First-principles data

We ran LDA on the P(N) defect (site 2 of 3) in ScHf5N5 [P-1] (on 1 of 15 sublattice sites) and found that its D(E) averaged from about 0.4 eV below to about 0.4 eV above EF is 0.337 states/eV per atom.
We ran HSE06 on Y2Tl2SSe3 [P3m1] and found that its calculated max. energy gap near EF is 1.851 eV and its calculated gap between the highest occupied and lowest unoccupied levels is 1.851 eV.
When Ga6Al2P3As5 [Pm] is calculated with r2SCAN, the a-axis lattice constant is 7.907 angstrom, the b-axis lattice constant is 3.954 angstrom and the c lattice constant is 11.18 angstrom.
When a neutral Ag vacancy in AgRhF4 [C2/c] (24-atom cell) is calculated with PBEsol, the total magnetization of the cell is 0.998 μ_B and the maximum local spin moment is 0.193 μ_B.
We ran r2SCAN+D3(BJ) on the Sb(V) defect in 1T-vanadium disulfide (on 1 of 9 sublattice sites) and found that its a-axis lattice constant is 3.336 angstrom, its c lattice constant is 5.682 angstrom, its average distance from the impurity site to the 6 nearest atoms is 2.472 angstrom and its change in cell volume per atom is 5.229 %.
We ran WC on Ti2NbMo3N6 [R3] and found that its D(E) averaged from about 0.4 eV below to about 0.4 eV above EF is 0.351 states/eV per atom.
We ran r2SCAN+rVV10 on the (010) facet of Ru4Ni [Immm] (film 5.5 angstroms in thickness) and found that its surface energy is 3.6 J/m2.
When Ni substituting for Mo in MoP2 [Cmc21] (1 in 12) is calculated with r2SCAN, the D(E) averaged from about 0.4 eV below to about 0.4 eV above EF is 0.218 states/eV per atom.
When the Cd(Hg) defect in Cu2HgGeSe2Te2 [C2] (on 1 of 4 sublattice sites) is calculated with PBEsol, the energy of substitution is -0.5 eV.
When C substituting for N (site 4 of 4) in HfZr7N8 [C2/m] (1 in 24) is calculated with r2SCAN, the D(E) averaged from about 0.4 eV below to about 0.4 eV above EF is 0.316 states/eV per atom.
When SrHfO3 (strontium hafnate) [Cmcm] is calculated with PBEsol, the K0 is 76 GPa.
When the Se(Br) defect (site 4 of 5) in Y6NiBr10 [P-1] (on 1 of 20 sublattice sites) is calculated with N12, the total magnetization of the cell is 0.994 μ_B and the maximum local spin moment is 0.096 μ_B.
When CaMgTl2Al [F222] is calculated with LDA, the D(E) averaged from about 0.4 eV below to about 0.4 eV above EF is 0.318 states/eV per atom.
When MgVO3 [Cmcm] is calculated with PBEsol (remark: doubtful), the calculated max. energy gap near EF is 2.433 eV.
We ran HSE06 on the neutral P(i) defect in Ga3PAs2 [Pm] (24-site supercell, all Δμ = 0 relative to the elemental phases) (remark: doubtful: it includes the strain energy of another functional's geometry) and found that its defect formation enthalpy ΔHf is 3.7 eV.
We ran HSE06 on the (100) facet of Zn3Se2Te [I-4m2] (film 6.1 angstroms in thickness) and found that its ionization potential is 5.9 eV.